Calculated properties

compound; space group; system; theory; remark; result
HfO2; Pca21; Ta on Hf's site next to Y on Hf's site, charge +1, spin 1/2, about C1 symmetry; DD-PBE0 on HSE06 geometries; the electron may be partly the host's own; "integrated spin density summed over all Hf sites -0.04 electrons; integrated spin density summed over all O sites 1.04 electrons; integrated spin density summed over all Ta sites 0.00 electrons; integrated spin density summed over all Y sites 0.00 electrons"
HZO (HfZrO4); Pc, no. 7; substitutional La on the Hf site next to substitutional Ta on the Hf site (La(Hf)–Ta(Hf)), polar orthorhombic phase, Hf and Zr in alternate (001) planes, charge -1, spin 1/2, about C1 symmetry; PBEsol on HSE06 geometries; -; "integrated spin density summed over all Hf sites 0.02 electrons; integrated spin density summed over all La sites 0.01 electrons; integrated spin density summed over all O sites 0.27 electrons; integrated spin density summed over all Ta sites 0.53 electrons; integrated spin density summed over all Zr sites 0.18 electrons"
zircon-type hafnium silicate; -; substitutional N on the O site next to substitutional P on the Si site (N(O)–P(Si)), charge +1, spin 1/2, about Cs symmetry; HSE06; -; "integrated spin density summed over all Hf sites -0.01 electrons; integrated spin density summed over all N sites 0.84 electrons; integrated spin density summed over all O sites 0.16 electrons; integrated spin density summed over all P sites 0.01 electrons; integrated spin density summed over all Si sites 0.00 electrons"